First-principles data

Ta3ZnN (Cmcm), at 6 GPa by DFT-r2SCAN => calculated band gap 0.0 eV